Q: What does PBEsol give for GaBP2 (P-4m2)?
A: The bulk modulus is 117 GPa.

Q: What does PET-OMAD-S (machine-learned potential) give for Zr3CN (R3c)?
A: The bulk modulus is 151 GPa.

Task: estimate the MACE-MPA-0+D3(BJ) (machine-learned potential) result for ScAlO3 (R32, No. 155).
Answer: bulk modulus 198 GPa
Measurements on ScAlO3 (orthorhombic perovskite, Pnma) find a bulk modulus of 218 GPa (298 K).

Q: What does SevenNet-0 (machine-learned potential) give for ordered Mg0.5Zn0.5SnO3 (R3, No. 146)?
A: The bulk modulus is 143 GPa.